First-principles data

| compound | space group | functional | remark | result |
|---|---|---|---|---|
| orthorhombic Cu2NiCo2Ru3 | C222 | SCAN | doubtful: it includes the strain energy of another functional's geometry | heat of formation 0.2 eV/atom |
| fluorite TiO2 | - | MACE-MPA-0 (machine-learned potential) | - | total energy with respect to the anatase phase 275.4 meV/atom |